DFT results

| Crystal | Symmetry | System | Method | Remark | Isotropic ¹⁸³W hyperfine coupling a [MHz] |
|---|---|---|---|---|---|
| ZrHfO4 | #7 | W–Y defect pair (W_Hf–Y_Hf), polar orthorhombic phase, Hf and Zr in alternate (001) planes, charge 0, spin 1/2, about C1 symmetry, nucleus: W with 7 O at 1.89 to 2.25 Å, part of the defect and with the most spin | HSE | transition-metal guests' couplings missed their lab check; much of the isotropic part may be the PAW potential's error; the PAW potential made test molecules' isotropic parts too large; the orbital term is left out, and may be large; the isotropic part lacks core polarization; in a test radical the isotropic part was over 25% off the all-electron value | -174 |